| formula | space group | system | functional | remark | result |
|---|---|---|---|---|---|
| Mo₃Al | Pm3̄n | vacancy-assisted Pd migration, on Mo's site, paired with a vacancy of Mo | r2SCAN | not checked against measurements | vacancy–solute binding energy, positive for attraction 1.00 eV |
| reaction H2* → 2 H* on Al-terminated γ-TiAl(110) precovered with 11.0 Cl per nm² | - | 1.37 nm² cell | r²SCAN+rVV10//rev-vdW-DF2 | the same calculation in rev-vdW-DF2 missed its lab check on clean surfaces' barriers; the surface itself rearranges; the layer rearranges into a lower form than its reference; the layer has a lower arrangement that the search missed; the barrier may be too high, as the path starts above the reactants' lowest state; counts from the reactant's rearranged layer; the top may be too high, as its layer is in a higher form than the reactant's; may include a further rebuilding of the surface; the layer is metastable; the saddle is mainly another motion than the bond's breaking; the slab's lower magnetic state isn't used | activation energy from the adsorbed reactant 1.59 eV |
| 4H-SiC | P63mc | vanadium (V, which isn't a vacancy) on Si's site next to a vacancy of C, on the hexagonal site of C and the hexagonal site of Si, net spin 0 μB at charge -1 and 1 μB at charge -2, in a metastable form at charge -2 | r2SCAN | - | mass-weighted lattice relaxation ΔQ between the -1 and -2 charge states 0.77 amu^½ Å; largest atom displacement on changing charge state, -1/-2 0.08 Å |
| indium gallium oxide (amorphous, 1 In per 5 Ga) | - | O atom (bonded to 2 In and 1 Ga; 3.54 Å from the defect) at an O vacancy holding one H (charge -1; as H on metal; the missing O was bonded to 1 In and 2 Ga; nearest metals Ga at 1.3 Å, Ga at 2.0 Å, In at 2.2 Å, Ga at 3.5 Å and Ga at 3.6 Å) | r2SCAN | such values missed their lab check; a learned potential made the glass; metals trap two of the electrons, and in HSE06 such forms are almost never as stable as charge +1 | ¹⁷O C_Q 1.92 MHz; asymmetry ηQ of the quadrupole coupling tensor 0.79 |
| a single Al adatom at a B step (with a triangular microfacet) of Rh(111) | - | - | PBEsol | - | closest Rh contact distance at the base of the step 2.42 Å; Bader charge at the foot of the step 1.37 e; absolute value of the Hirshfeld magnetic moment at the step's foot 0.00 μB |
| Mg at the coincidence interface of Mo(110) with bcc Ta(110) | - | one solute atom per 0.63 nm², matched at 9:8 surface cells, rotated by 19.5°, Ta strained by 1.1% and 1.1% | RPBE | the same calculation in r2SCAN missed its lab check; an idealized interface, with no sites tried inside the Ta; an atom of the conductor has entered the other material | Rice-Wang change in work of separation per solute atom, solute on the Mo fracture surface (negative if embrittling) -2.18 eV |
| luzonite Ga3AlAs4 | P-43m | interstitial Co, an ordered alloy | r²SCAN with HSE06 band edges | a lower state may be missing | max. stable charge state q 1 e |
| reaction Ru(Me-amd)2(CO)2* → Ru(Me-amd)2(CO)* + CO* on Al-terminated RuAl(100) precovered with 2.5 CH3 per nm² | - | 1.61 nm² cell, Me-amd: N,N'-dimethylacetamidinate | optB88-vdW//rev-vdW-DF2 | the same calculation in rev-vdW-DF2 missed its lab check on clean surfaces' barriers; the barrier may be far too high, as the path may not begin at the reactant's lowest pose; the saddle has no imaginary mode on a rigid slab; DFT didn't follow the whole path | activation energy from the adsorbed reactant 1.27 eV; change in apparent activation energy relative to the clean surface, both measured from the gas phase -0.41 eV |
| indium gallium oxide (amorphous, 2 In per 1 Ga) | - | O atom (neighbours Ga at 1.87 Å (which has 5 O), In at 2.19 Å (5 O), In at 2.19 Å (6 O)), defect-free, quenched sample 3, 1 eV broadening, energy scale calibrated to ZnO's measured peak | LAK with a full core hole on r²SCAN geometries | not checked against measurements; a learned potential made the glass | O K-edge XANES peak height (absolute cross section, peak 1 of 3) 1.07 Mb; O K-edge absorption cross section at the 2nd of 3 peaks 0.77 Mb; O K-edge absorption cross section at the 3rd of 3 peaks 0.76 Mb |
| bare W(100) | - | one impact of a neutral 25 eV He atom, incident along the normal, on a line that passes 1.18 Å from W at the top and 1.79 Å from W at the top, slab at 0 K, depths below the host's highest atom, negative above it | r²SCAN molecular dynamics | one trajectory, not a mean | E_kin of the projectile at 12.5 fs 14.93 eV; E_kin of the projectile at 15.3 fs 11.60 eV; E_kin of the projectile at 30.4 fs 3.37 eV; E_kin of the projectile at 46.3 fs 10.67 eV; E_kin of the projectile at 87.4 fs 2.96 eV; E_kin of the projectile at 140.3 fs 2.86 eV |
| perovskite cell of 8 BaZrO₃ units with 1 of its barium atoms replaced by cadmium | - | stress-free, space group Pm, pseudocubic axes a ≤ b ≤ c | PBEsol | the same calculation in r2SCAN+rVV10 missed its lab check; the cell is polar, so this may be a frozen ferroelectric's response | soft-mode frequency (E ∥ a) 118 cm⁻¹; soft-mode frequency (E ∥ b) 205 cm⁻¹; c-axis soft-mode frequency 192 cm⁻¹; soft-mode fraction of the ionic dielectric constant along a 0.10; ratio of the soft-mode dielectric strength to the ionic permittivity along b 0.44; ratio of the soft-mode dielectric strength to the ionic permittivity along c 0.28 |
| gallium zinc oxide (amorphous, 1 Ga per 2 Zn) | - | Zn atom (with a share of the trapped electrons; neighbours O at 1.90 and 2.13 Å; nearest metal Zn at 2.38 Å; 1.71 Å from the defect) at an O vacancy with one H 4.0 Å away (charge -1; as H on metal; the missing O was bonded to 1 Ga and 2 Zn; the metals nearest to the vacant site are Zn at 1.4 Å, Zn at 1.7 Å, Ga at 2.1 Å, Ga at 3.1 Å and Zn at 3.2 Å) | HSE06 on r²SCAN geometries | such values missed their lab check; a learned potential made the glass; metals trap two of the electrons, and in HSE06 such forms are almost never as stable as charge +1; the sign means little, as η is near 1 | nuclear quadrupole coupling constant C_Q of ⁶⁷Zn 42.1 MHz; asymmetry ηQ of the quadrupole coupling tensor 0.97 |
| CaF₂ | Fm3̄m | In interstitial defect (Inᵢ), in the lowest form on its migration path | PBEsol | depends on the cell's size; a rival form or path lies close; not checked against measurements | algebraically smallest eigenvalue of Pij, the elastic dipole tensor, in the +1 charge state with EF at the valence-band edge (positive if the crystal expands) 16.3 eV; elastic dipole tensor, middle principal component, q = +1, EF at VBM, positive if the defect expands the lattice 16.3 eV; most positive principal value of the elastic dipole tensor for charge state +1, Fermi level pinned at the VBM (positive for an expansive defect) 17.8 eV |
| Ni/Mo(110) (single adatom, 3% biaxial compression) | - | - | r²SCAN+rVV10 | this method missed its lab check on metal adatoms | adsorption energy referenced to the isolated gas-phase atom (negative if bound) -4.482 eV |
| the reaction HCN* → CN* + H* on Al-terminated Ni2Al3(10-11) | - | - | optB88-vdW//rev-vdW-DF2 | not checked against measurements | ΔrE for separately adsorbed species 0.44 eV |
| HfO₂ | Pca2₁ | Mg–Mg complex (Mg_{Hf}–Mg_{Hf}), charge -1, spin 1/2, about C1 symmetry, nucleus: Mg with 7 O at 1.95 to 2.35 Å, part of the defect, 2.06 Å from the atom with the most spin | PBEsol on HSE06 geometries | this charge is never the stable one; the electron may be partly the host's own; the isotropic part lacks core polarization | isotropic part of the ²⁵Mg hyperfine tensor 0.68 MHz; ²⁵Mg axial hyperfine parameter b (A∥ = a + 2b) -0.30 MHz |
| thermal ALD of CuAl on Al/Cu-terminated η2-CuAl(001) (axes b < c < a) from Cu(hfac)(cod), then Al(CH3)3 | - | doses: 10 Pa for 2 s then 100 Pa for 10 s, with 5 s purges, cod: 1,5-cyclooctadiene, hfac: hexafluoroacetylacetonate | a mean-field microkinetic model on rev-vdW-DF2 (worse than guessing on published processes) | this model missed its lab check; the precursor already loosens a ligand as it lands; the model has no sink for the precursor's carbon, so any that stays limits growth; saturation is unsure, as dense layers rebuild the surface; no growth of CuAl, with solid Al2O3 favoured; that may be false, as this functional puts deposition too far uphill | net Al atom uptake per ALD cycle at 100 °C 0.00 atoms/nm²; net Cu atom uptake per ALD cycle at 100 °C 0.00 atoms/nm²; net Al atom uptake per ALD cycle at 200 °C 0.00 atoms/nm²; net Cu atom uptake per ALD cycle at 200 °C 0.00 atoms/nm² |
| monatomic hydrogen adsorbed on the Si-terminated (112) facet of tetragonal-phase WSi₂ after adsorption of 7.2 fluorine atoms per square nanometer | - | 1.24 nm² cell | RPBE//rev-vdW-DF2 | the same calculation in rev-vdW-DF2 missed its lab check on clean surfaces; the surface itself rearranges; may include a further rebuilding of the surface | formation energy E_f with respect to gaseous H₂ -0.16 eV; change in adsorption energy relative to the clean surface (positive = weaker binding) 0.36 eV |
| Ag | Fm3̄m | vacancy-assisted Ti migration, on Ag's site, paired with a vacancy of Ag | r2SCAN | this method missed its lab check on differences between solutes | activation energy of diffusion with equilibrium vacancies 1.55 eV; diffusion activation energy at constant vacancy concentration 0.71 eV |
| AlN | - | Sc–Ti complex (Sc_{Al}–Ti_{Al}), charge -1, spin 1, about Cs symmetry, nucleus: Al with 4 N at 1.81 to 1.91 Å, 3.18 Å from the atom with the most spin, mean of 2 alike | DD-PBE0 on HSE06 geometries | the isotropic part lacks core polarization | isotropic ²⁷Al HFCC 8.57 MHz; ²⁷Al anisotropic hyperfine constant b (A∥ = a + 2b) 0.69 MHz |
| reaction Ir(C2H4)2(acac)* → Ir(CH3C(O)CC(CH3)O)(C2H4)2* + H* on Ir(211) precovered with 1.6 acac per nm² | - | 1.82 nm² cell, acac: acetylacetonate | RPBE//rev-vdW-DF2 | the layer has a lower arrangement that the search missed; the layer rearranges into a higher form than its reference, and a lower one may exist; the search may have missed a lower arrangement of the layer; the reactant is unbound in this method, so this means little | activation energy from the adsorbed reactant 1.31 eV |
| H at an O vacancy near the interface of SiO₂ with relaxed Si₀.₂₅Ge₀.₇₅(001) | - | 0.0 Å into the amorphous SiO2 from interface 1 | r2SCAN | one site in one model; not checked against measurements | E_bind of H (isolated-atom reference, positive = stable against loss of the atom), same charge 0 with and without the atom 1.17 eV; E_bind of H (isolated-atom reference, positive = stable against loss of the atom), same charge -1 with and without the atom 4.33 eV; energy gain upon attaching an isolated hydrogen atom with the electron chemical potential at the VBM of Si₀.₂₅Ge₀.₇₅ 1.49 eV; energy released on binding a free H atom with the Fermi level in the middle of the Si₀.₂₅Ge₀.₇₅ band gap 1.53 eV; energy cost of removing the bound H as a free atom with EF at the conduction band edge of Si₀.₂₅Ge₀.₇₅ 1.77 eV |
| oxygen interstitial (O_i) in a-In-Ga-Zn-O with In:Ga:Zn = 4:2:3 | - | at a site where it rests at charge 0 as a peroxide ion, with O bonded to In at 2.14 Å, In at 2.25 Å, In at 2.34 Å, and O bonded to In at 2.15 Å, Fermi level at the conduction band minimum, against ½O2 | HISS | a learned potential made the glass; not checked against measurements, and a related check on crystals missed; a single hole may be bound too weakly; one site in one model | defect formation energy, q = -1 0.22 eV |
| gaseous VO(NH2) | - | name: amidooxovanadium | binary-encounter-Bethe (BEB) theory on G0W0 levels//ωB97X-D3(BJ) | not checked against measurements | rate coefficient for ionization by electron impact (Maxwell–Boltzmann distribution, k_BT_e = 2 eV) 4e-16 m³/s; rate coefficient for ionization by electron impact (Maxwell–Boltzmann distribution, k_BT_e = 3 eV) 2.7e-15 m³/s; rate coefficient for ionization by electron impact (Maxwell–Boltzmann distribution, k_BT_e = 5 eV) 1.5e-14 m³/s; rate coefficient for ionization by electron impact (Maxwell–Boltzmann distribution, k_BT_e = 10 eV) 6.7e-14 m³/s |